First-principles data

We ran r²SCAN+rVV10 on CrVSe5 in P21/m and found that its average volume of chromium atoms by Bader partitioning is 10.3 Å³, its average volume of vanadium atoms by Bader partitioning is 9.5 Å³ and its average volume of selenium atoms by Bader partitioning is 25.1 Å³.
When tetragonal MgSi2Y2 in P4/mbm is calculated with r2SCAN, the ρλ figure of merit along the worst transport axis is 46.2 ×10⁻¹⁶ Ω m².